DFT results

Compound & Symmetry & Case & Theory & Result \\
\hline
Cd7 Te8 Zn1 & F-43m & interstitial Cu & r2SCAN+rVV10 & volume that one added Cu atom takes up 14.2 Å³; change of the cell's net moment with one Cu atom added 0.00 μB \\
F8 O1 Sb2 & P2/c & - & hybrid DFT (HSE06) & theoretical least direct gap 4.65 eV \\
Ag3 As1 Se3 & R3c & (0001)-oriented surface & DFT (r2SCAN) & surface energy 0.2 J/m2 \\
N1 Ti6 & P-31m & interstitial O & DFT (r2SCAN) & binding energy of one added O atom 6.16 eV; volume that one added O atom takes up 2.0 Å³; change of the cell's net moment with one O atom added 0.00 μB \\
Bi5 Cu4 S10 & C2/m & (2 0 1)-oriented surface & r2SCAN+rVV10 & surface energy 0.5 J/m2 \\
Al1 Ga3 N4 & Pm & As incorporated on the Al sublattice & the study of a defect in HSE06 (with r2SCAN's lattice and size correction) & defect's donor level by HSE06, below the conduction-band bottom 0.95 eV; defect's deepest level by HSE06, from the nearer band edge 0.95 eV \\
Mg1 Ni4 O8 & R-3m & (01-15)-oriented surface & r2SCAN+U & surface energy 1.2 J/m2 \\
CaMg3O4 & Cmmm & - & DFT (r2SCAN) & elongation of the equilibrium shape 1.08; flatness of the equilibrium shape 1.003; share of the equilibrium shape on its main form of face 68 %; mean surface energy of the equilibrium shape 0.86 J/m²; formation energy of a 5 nm particle -2.854 eV per atom; sphericity of the equilibrium shape 0.81 \\